DFT results

Task: estimate the r2SCAN meta-GGA result for chlorine impurity at the Σ5 (310)[001] symmetric tilt boundary in fcc rhodium (taking the place of rhodium atoms, 4.38 solute atoms per square nanometre) (remark: the solute changed the boundary's structure).
Answer: smallest distance between an chlorine atom and any rhodium atom 2.34 Å, Bader charge of the Cl solute -0.44 e and additional expansion perpendicular to the boundary plane vs. the clean boundary 0.13 Å